First-principles data

PBEsol run on α-cristobalite SiO2(101) with 4.9 single silanols per nm², band of the Zr-O stretch of OH bonded to Zr (the lower in wavenumber of 2 such; 2 modes per cell) at the reacting site before the step Zr-O-H* + Hf(NMe2)4 → Zr-O-Hf(NMe2)3* + HNMe2 (earlier: ZrCl4 binds at O-H and loses Cl as HCl, then H2O replaces the grafted group's Cl with OH, releasing HCl (three times)), 1.6 nm² cell (remark: such values missed their lab check in r2SCAN+rVV10; less sure, as it couples to atoms that were held) finished: intensity-weighted mean harmonic frequency = 562 1/cm
r2SCAN+rVV10 with HSE06 band edges run on ordered Ga0.5Al0.5Sb (P-4m2), interstitial ruthenium (Ru_i), an ordered alloy, in the growth that favours it most, with chemical potentials relative to the elements of -1.3 eV for Ru (remark: a lower state may be missing; not checked against measurements) finished: formation energy at the VBM for charge state +2 = 3.16 eV, formation energy at the VBM for charge state +1 = 3.19 eV, formation energy at the VBM for charge state 0 = 3.41 eV, formation energy at the VBM for charge state -1 = 4.84 eV, formation energy at the VBM for charge state -2 = 5.84 eV, formation energy (EF = Eg/2) = 3.41 eV
HSE06 (partly with r2SCAN force constants) + T-matrix and Boltzmann transport run on zincblende Ge0.5Si0.5, interstitial carbon (C_i), ordered model, charge +1, 1 unpaired electron, no free-carrier scattering (remark: the same calculation in r2SCAN missed its lab check on dopants that give free carriers; leaves out scattering by the defect's spin or reorientation; from a small supercell, whose images affect the defect strongly; the real, disordered material conducts heat much less well) finished: lattice heat conductivity for 1 × 10¹⁷ defects per cubic centimetre at room temperature = 132 W/(m·K), lattice thermal conductivity (LTC) with 1 × 10^18 defects/cm^3 at room temperature = 125 W/(m·K), κ_lat(300 K) at a defect concentration of 1×10¹⁹ cm⁻³ = 95.4 W/(m·K), lattice thermal conductivity at room temperature for a defect concentration of 1 × 10²⁰ cm⁻³ = 47.3 W/(m·K), lattice part of the thermal conductivity at room temperature with 1 × 10²¹ defects per cm³ = 17.5 W/(m·K)
HSE06 run on BN (F-43m), Mg on B's site next to Mg on B's site, charge -1, spin 1/2, about C2v symmetry, nucleus: N with 3 B at 1.51 to 1.53 Å and 1 Mg at 1.84 Å, 2.75 Å from the atom with the most spin, mean of 2 alike finished: smallest-magnitude principal value of the ¹⁴N hyperfine tensor = -0.21 MHz, ¹⁴N HFC principal value Aii (second largest in magnitude) = -0.26 MHz, A(¹⁴N) principal value (largest in magnitude) = 16.4 MHz, core contribution to A_iso(¹⁴N) = -5.42 MHz
rev-vdW-DF2 run on dissociation of adsorbed CHC(O)CHC(O)O into adsorbed CC(O)CHC(O)O and H on Rh(100) (remark: this method missed its lab check) finished: activation energy from the adsorbed reactant = 0.66 eV
r2SCAN+rVV10 run on bilayer of MoSSe (Se-Mo-S from the bottom) on MoSSe (S-Mo-Se from the bottom) with its upper layer shifted 1/6 of the cell's long diagonal from AbA AbA stacking, at +2% biaxial strain, sites lettered from the bottom, anions in capitals, AbA BcB is at 1/3 (remark: not checked against measurements) finished: E − E(AbA BcB) = 43.70 meV per unit cell, interlayer spacing d (between the facing atomic planes) = 3.625 Å, out-of-plane potential difference (top minus bottom, in vacuum) = -6.8 mV
PBEsol on r2SCAN geometries run on ruthenium monosilicide (Pm-3m), substitutional niobium on the silicon site (NbSi) (remark: not checked against measurements; may not be converged with the cell's size) finished: defect formation energy of dissolved Nb, chemical potentials fixed by bulk Nb and bulk Si = 1.30 eV
HISS + transition-state theory with a kT/h prefactor run on a Si dangling bond (backed by two Si and one O) near the interface of Al2O3/SiO2 on Si(001), 0.5 Å into the Si from interface 1, the upper (001) face of Si against SiO2, total charge 0, reaction: Si• + H2 → Si-H + H (remark: one path at one site in one model; the released atom ends up bonded, not free; the same calculation in HSE06 missed its lab check) finished: log₁₀ of the forward reaction rate (s⁻¹) including zero-point energy at 125 °C = 3.8, log₁₀ of the forward reaction rate (s⁻¹) including zero-point energy at 400 °C = 7.8, log10 of the ZPE-corrected reverse rate constant in s⁻¹ at 125 °C = 5.5, log10 of the ZPE-corrected reverse rate constant in s⁻¹ at 400 °C = 8.8
HSE06-D3(BJ)//r2SCAN+rVV10 run on Ge(111), with one H on each top Ge atom, etch step (*Ge)3Ge(OCH3) + H2O(g) → (*Ge)2Ge(OCH3)(OH) + *GeH (H2O breaking the Ge-Ge back bond), 1.25 nm² cell (remark: its k-points omit Γ, so the gap may be too wide) finished: calculated electronic gap of the starting thin slab model, counting surface states = 1.82 eV, pre-reaction highest occupied energy level of the slab with respect to vacuum = -4.85 eV, pre-reaction lowest unoccupied energy level of the slab with respect to vacuum = -3.03 eV, calculated band gap of the thin slab at the transition state, including surface states = 1.79 eV, calculated energy gap Eg of the thin slab with its surface states after reaction, before product desorption = 1.81 eV
ωB97M-V/SMD//B3LYP-D4 run on second transition state in the aqueous cleavage of the Si-As bond of SiF3-AsH2 (a cluster model of arsenic-doped silicon) by water, 3 further explicit waters, in pure water, associative path; at this point: H transfer finished: Wiberg bond order (WBO) of the silicon–arsenic bond to the leaving group = 0.90, net atomic charge of the silicon centre from intrinsic atomic orbitals = 1.72 e, q_IAO(leaving As) = -0.15 e
RPBE on r2SCAN geometries run on titanium silicon carbide (P6_3/mmc), migration of the cadmium interstitial (remark: not checked against measurements) finished: migration barrier within the (001) plane = 0.62 eV, formation energy of the highest transition state for Cd migration, referenced to bulk Cd = 3.02 eV
r2SCAN+rVV10 run on Zn and Zr co-doped wurtzite AlN (16.7% and 16.7% of cation sites, respectively), (0001) film at 0% biaxial strain, one quasi-random Al32Zn8Zr8N48 cell, uniform polarization reversal through the layered hexagonal structure finished: mean displacement of the anion sublattice relative to the cation sublattice = 1.138 Å, average dynamical charge per anion along the switching path = -2.97 e